DFT results

Within DFT-r2SCAN, KTlZn2(BO3)2 [P-1] is found to have a ΔEf of -1.97 eV atom⁻¹.

Within DFT-PBEsol, PdZrTe [P4/nmm] is found to have a ΔEf of -0.76 eV atom⁻¹.

Within DFT-r2SCAN, Ti₃V₈CrB₄C₈ [#38] is found to have a ΔEf of -0.69 eV atom⁻¹.

Ba18Y11BiMo6O54 [C2/m] was studied in DFT-r2SCAN, where its ΔEf equals -3.10 eV atom⁻¹.

Within DFT-r2SCAN, ZrFeSn [F-43m] is found to have a ΔEf of -0.21 eV atom⁻¹.

Sr₂InTaO₆ [#14] was studied in DFT-r2SCAN, where its ΔEf equals -2.98 eV atom⁻¹.

SrThW₄Si₄C₂ [#123] was studied in DFT-r2SCAN, where its ΔEf equals -0.34 eV atom⁻¹.

Within r2SCAN+rVV10, Sr₂GeSe₂S₂ [#40] is found to have a ΔEf of -1.60 eV atom⁻¹.